Compound & Symmetry & Method & Excess of the least direct gap over the band gap by HSE06 with spin-orbit coupling [eV] & Narrowing of HSE06's band gap by spin-orbit coupling [eV] \\
\hline
HfSiO4 & I41/amd & HSE06 with spin-orbit coupling & 0.39 & 0.00 \\
Ga5As3Se3 & Pmm2, No. 25 & HSE06 with spin-orbit coupling & 0.00 & 0.02 \\
kesterite CZTSe & I-4, No. 82 & HSE06 with spin-orbit coupling & 0.00 & 0.08 \\